DFT results

Mo3ReS5Se3 (Pm), (001) biaxial strain, ε = +0.75% by PBE+D3(BJ) → average volume per atom 18.1 Å³ per atom
ordered In0.25Ga0.75P (R3m), (0001) biaxial strain, ε = -3% by PET-OMAD-S (machine-learned potential) → average volume per atom 20.5 Å³ per atom
Sn3Pb3SeS2Te3 (Cm) by rVV10 → density ρ 6.696 g cm⁻³, nearest-neighbor distance averaged over all atoms 3.007 angstrom, unit-cell edge length a 7.697 angstrom, b 13.32 angstrom, lattice parameter c 7.697 angstrom, interaxial angle β in the conventional cell 109.1 deg
Ti3Co3Ge2Si (P-6), +1% biaxial strain in the (0001) plane by GGA-PBEsol → relative change in the (0001) interplanar spacing -1.013 %